Nb<sub>3</sub>N<sub>2</sub> (Immm) by r2SCAN+rVV10 → density 8.29 g/cm³, energy above competing phases 93 meV/atom, cohesive energy 7.12 eV/atom, states at Fermi level 0.55 per eV per atom
Ru(0001)/GdGaO<sub>3</sub>(110) by r2SCAN+rVV10 with HSE06 band edges (remark: this method failed a lab check: a barrier's change between two metals on one substrate; 4f levels left out) → electron barrier 2.84 eV, hole barrier 2.98 eV
MgCa<sub>2</sub>TeO<sub>6</sub> (P2<sub>1</sub>/c) by DFT (PBEsol) → net moment 0.0 μB per atom
a-Ta<sub>0.5</sub>Tb<sub>0.5</sub>O<sub>1.71</sub>N<sub>0.19</sub> gate dielectric on 4H-SiC by r2SCAN with hybrid band edges (remark: a learned potential made the glass; 4f levels left out) → hole barrier 1.87 eV